Computed values

Si, C_i–F_i, charge 0, spin 1/2, about Cs symmetry, nucleus: Si with 1 F at 1.66 Å, 1 C at 1.79 Å and 2 Si at 2.31 Å, 1.79 Å from the atom with the most spin by PBEsol on HSE06 geometries (remark: sensitive to the k-mesh; the isotropic part lacks core polarization) → isotropic part of the ²⁹Si hyperfine tensor 15.6 MHz, anisotropic HF interaction constant b for ²⁹Si (defined by A∥ = a + 2b) 0.07 MHz
beta-Si3N4 (P63/m), Ge_Si–O_i, charge -1, spin 1/2, about C1 symmetry, nucleus: Si with 4 N at 1.71 to 1.74 Å, 2.84 Å from the atom with the most spin by PBEsol on HSE06 geometries (remark: this charge is never the stable one; the isotropic part lacks core polarization) → isotropic part of the ²⁹Si hyperfine tensor 2.03 MHz, anisotropic HF interaction constant b for ²⁹Si (defined by A∥ = a + 2b) -0.98 MHz
α-quartz SiO2, P_Si–V_Si, charge 0, spin 1/2, about C1 symmetry, nucleus: Si with 4 O at 1.60 to 1.69 Å, 2.44 Å from the atom with the most spin by r2SCAN on HSE06 geometries (remark: the isotropic part lacks core polarization) → isotropic part of the ²⁹Si hyperfine tensor 12.0 MHz, anisotropic HF interaction constant b for ²⁹Si (defined by A∥ = a + 2b) 0.73 MHz
4H-SiC, B_C–H_i, 4H polytype, charge -1, spin 1/2, on the quasi-cubic site of C, about Cs symmetry, nucleus: Si with 1 H at 1.70 Å, 3 C at 1.87 to 1.89 Å and 1 B at 1.99 Å, 1.7 Å from the atom with the most spin by PBEsol on HSE06 geometries (remark: this charge is never the stable one; rough, as it's sensitive to the k-mesh; the isotropic part lacks core polarization) → isotropic part of the ²⁹Si hyperfine tensor -123 MHz, anisotropic HF interaction constant b for ²⁹Si (defined by A∥ = a + 2b) -2.17 MHz
zinc-blende SiGe (F-43m), interstitial Fe, an ordered alloy, charge 0, spin 1, about Td symmetry, nucleus: Si with 4 Ge at 2.40 to 2.42 Å and 1 Fe at 2.42 Å, 2.42 Å from the atom with the most spin, mean of 4 alike by r2SCAN on HSE06 geometries (remark: the isotropic part lacks core polarization) → isotropic part of the ²⁹Si hyperfine tensor -0.82 MHz, anisotropic HF interaction constant b for ²⁹Si (defined by A∥ = a + 2b) 2.07 MHz
monoclinic HfO2, Si_Hf–H_i, charge 0, spin 1/2, about C1 symmetry, nucleus: Si with 3 O at 1.64 to 1.67 Å, part of the defect and with the most spin by DD-PBE0 on HSE06 geometries (remark: this charge is never the stable one; the isotropic part lacks core polarization) → isotropic part of the ²⁹Si hyperfine tensor -1099 MHz, anisotropic HF interaction constant b for ²⁹Si (defined by A∥ = a + 2b) -55.8 MHz